DFT results

[DFT-PBEsol] Mg2CdZn4O7 (R3m), neutral Zn vacancy (site 1 of 4), 42-atom cell, from the pure elements: defect formation energy = 5.70 eV
[SOGGA] Ti13Si3 (Pmm2), neutral Ti vacancy (site 7 of 9), 32-atom cell, Si-rich (remark: doubtful: it includes the strain energy of another functional's geometry): defect formation energy = 1.51 eV
[hybrid DFT (HSE06)] Au5Ag7 (Pmm2), neutral Au self-interstitial (Au(i)), 36-site supercell, μ_Ag at the Ag-rich limit (remark: doubtful: it includes the strain energy of another functional's geometry): defect formation energy = 3.81 eV
[r2SCAN+SOC] Y2PtAl (P4/mmm), neutral Pt-on-Al antisite, 32-atom cell, from the pure elements (remark: doubtful: it includes the strain energy of another functional's geometry): defect formation energy = -1.38 eV
[PBEsol+D3(BJ)] SrHgO2 (R-3m), neutral missing Sr atom (v(Sr)), 28-atom cell, chemical potentials of the pure elements (remark: doubtful: it includes the strain energy of another functional's geometry): defect formation energy = 10.52 eV
[r2SCAN+D3(BJ)-ATM] InAl5P2Sb4 (P1), neutral missing P atom (v(P)) (next to 3 Al and 1 In), 36-atom cell, chemical potentials of the pure elements (remark: doubtful: it includes the strain energy of another functional's geometry): defect formation energy = 3.32 eV
[DFT (r2SCAN)] YCu4Ga8 (C2/m), neutral missing Ga atom (v(Ga)) (site 3 of 4), 26-atom cell, chemical potentials of the pure elements: defect formation energy = -0.01 eV
[DFT (r2SCAN)] GaAl3As4 (Cm), neutral As self-interstitial (As(i)), 32-atom cell, chemical potentials of the pure elements: defect formation energy = 3.69 eV
[AM05] CrAu6In (P4/mmm), neutral Au on the In site (Au(In)), 32-atom cell, chemical potentials of the pure elements (remark: not the ground state; doubtful: it includes the strain energy of another functional's geometry): defect formation energy = 0.46 eV
[DFT-PBEsol] HfFeIr2Co2Ga2 (P-4m2), neutral Hf on the Ir site (Hf(Ir)), 32-atom cell, chemical potentials of the pure elements: defect formation energy = 1.87 eV
[hybrid DFT (HSE06)] In2PAs (Cm), neutral missing As atom (v(As)) (site 3 of 4), 32-atom cell, chemical potentials of the pure elements (remark: doubtful: it includes the strain energy of another functional's geometry): defect formation energy = 3.06 eV
[DFT-PBEsol] Fe3PtNi4 (Pmmm), neutral Ni vacancy, 32-atom cell, from the pure elements: defect formation energy = 1.94 eV